Calculated properties

compound	symmetry	system	theory	remark	result
monoclinic Hf$_{2}$ZrVMn$_{2}$Si$_{4}$	Cm, #8	-	GGA-PBEsol	doubtful: the average over energy may be far from the value at the Fermi level itself, and can even change the other way	mean density of states in a window of roughly ±0.2 eV centred on E$_{F}$ 0.730 states/eV per atom
orthorhombic Cd$_{4}$SSe$_{2}$Te	Amm2, #38	external pressure of 2 GPa	Stillinger-Weber (force field)	-	cell volume per atom 27.4 Å³ per atom
BaCaMn8As4	P2/m	-	HSE06 hybrid DFT	-	calculated band gap E$_{g}$ 0.00 eV
monoclinic Nb$_{3}$SnGe$_{5}$	C2, #5	-	r2SCAN meta-GGA	-	mean density of states in a window of roughly ±0.2 eV centred on E$_{F}$ 0.400 states/eV per atom